Simulation summary

| formula | system | theory | remark | calculated change in the band gap on doping (between the host-like band edges) [eV] |
|---|---|---|---|---|
| 2H-MoTe2 (P63/mmc) substitutionally doped with tantalum to 5.4×10²⁰ cm⁻³ (4.17% of the molybdenum sites) | bulk layered crystal, periodic array of neutral dopants, at the undoped r2SCAN+rVV10 lattice, no spin-orbit coupling | r²SCAN on r²SCAN+rVV10 geometries | the same calculation in HSE06 missed its lab check | -0.016 |
| cubic SrTiO3 (Pm-3m) with Y on 12.5% of the Sr sites (2.1×10²¹ cm⁻³) | periodic array of neutral dopants, at the undoped r2SCAN lattice, no spin-orbit coupling | LAK on r²SCAN geometries | the same calculation in HSE06 missed its lab check; forms that distort the whole host were lower | 0.206 |
| Se-doped cubic BN (F-43m) with 1.56% of the N sites substituted (1.3×10²¹ cm⁻³) | periodic array of neutral dopants, at the undoped r2SCAN lattice, no spin-orbit coupling | LAK on r²SCAN geometries | the same calculation in HSE06 missed its lab check | -0.233 |
| β-Ga2O3 (space group C2/m) doped with 6.3×10²⁰ cm⁻³ P substituting for 1.67% of the Ga | periodic array of neutral dopants, site beside 4 O, at the undoped r2SCAN lattice, site symmetry m, no spin-orbit coupling | TASK on r²SCAN geometries | the same calculation in HSE06 missed its lab check | -0.077 |